First-principles data

Compound; Space group; System; Functional; Remark; Result
molybdenum mononitride; P63/mmc, no. 194; +1.5% biaxial strain in the (0001) plane; GGA-PBE; -; "density of states within about 0.2 eV of the Fermi level 0.410 states/eV per atom; energy relative to the unstrained cell 9.059 meV/atom; mean in-plane stress, positive in tension 9.665 GPa"
Pb2SnTiO6; Fm-3m, no. 225; -; r2SCAN+SOC; -; hole mass (harmonic mean over directions) 0.551 m_e
carbon; -; isolated sheet, +1.5% biaxial strain in its plane; rSCAN; doubtful; work function 4.46 eV
RuMoCN; P-6m2, no. 187; -; GGA-PBEsol; -; volume 9.9 Å³/atom